A Zn atom (bonded to 4 O; 2.42 Å from the defect) at interstitial H (charge -1; as H on metal; nearest metals Ga at 1.6 Å, Ga at 2.4 Å, Zn at 2.4 Å, Zn at 2.9 Å and In at 3.2 Å) in amorphous In-Ga-Zn oxide (In:Ga:Zn = 5:1:6) was studied in LAK on r2SCAN geometries (remark: such values missed their lab check; a learned potential made the glass; usually not the lowest form at this charge), where its quadrupole coupling C_Q of ⁶⁷Zn equals 10.6 MHz.